{"formula": "PdPtSe2Te2", "sg": "No. 3", "case": "2/2 superlattice", "xc": "DFT (PBEsol)", "average distance from Se to its 3 nearest neighbors [Å]": 2.553, "average distance from Te to its 3 nearest neighbors [Å]": 2.663}
{"formula": "VSnSe4", "sg": "P2/m", "xc": "PBE+D3(BJ)", "average distance from Se to its 3 nearest neighbors [Å]": 2.621}